Task: estimate the HSE06 hybrid DFT result for Fe on Ga's site next to interstitial N in wurtzite GaN (P63mc) (charge +2, spin 2, about C1 symmetry, nucleus: Ga with 4 N at 1.93 to 1.96 Å, 3.2 Å from the atom with the most spin, mean of 2 alike) (remark: may be spin-contaminated).
Answer: CQ(⁶⁹Ga) -7.59 MHz, EFG asymmetry parameter η 0.35, spin-up minus spin-down electron count in the atom's Voronoi cell 0.010 electrons, site-projected net spin of s character (PAW sphere) 0.002 electrons, site-projected net spin of p character (PAW sphere) 0.005 electrons and Nd↑ − Nd↓ in the atom's PAW sphere 0.004 electrons

Task: estimate the PBEsol on HSE06 geometries result for a S–S defect pair (S_O–S_O) in β-Ga2O3 (C2/m) (charge +1, spin 1/2, on the O site with 3 Ga at a mean 1.91 Å and the O site with 3 Ga at a mean 1.91 Å, about Ci symmetry, nucleus: Ga with 5 O at 1.93 to 2.09 Å and 1 S at 2.36 Å, 2.36 Å from the atom with the most spin, mean of 2 alike) (remark: this charge is never the stable one).
Answer: CQ(⁶⁹Ga) 6.90 MHz and spin-up minus spin-down electron count in the atom's Voronoi cell 0.050 electrons

Task: estimate the HSE06 hybrid DFT result for Li on Zn's site next to Li on Zn's site in InGaZnO4 (P2/m) (Ga and Zn ordered in rows, charge -1, spin 1/2, about Cs symmetry, nucleus: Ga with 4 O at 1.84 to 1.86 Å, 2.64 Å from the atom with the most spin).
Answer: CQ(⁶⁹Ga) -12.0 MHz, EFG asymmetry parameter η 0.82, spin-up minus spin-down electron count in the atom's Voronoi cell -0.003 electrons, site-projected net spin of s character (PAW sphere) -0.002 electrons, site-projected net spin of p character (PAW sphere) -0.004 electrons and Nd↑ − Nd↓ in the atom's PAW sphere 0.001 electrons

Task: estimate the HSE06 hybrid DFT result for a Ga–Ca defect pair (Ga_Al–Ca_Al) in alpha-Al2O3 (charge 0, spin 1/2, about C1 symmetry, nucleus: Ga with 5 O at 1.84 to 2.10 Å, part of the defect, 2.3 Å from the atom with the most spin).
Answer: CQ(⁶⁹Ga) 23.0 MHz, EFG asymmetry parameter η 0.70, spin-up minus spin-down electron count in the atom's Voronoi cell -0.007 electrons, site-projected net spin of s character (PAW sphere) -0.004 electrons, site-projected net spin of p character (PAW sphere) -0.008 electrons and Nd↑ − Nd↓ in the atom's PAW sphere 0.002 electrons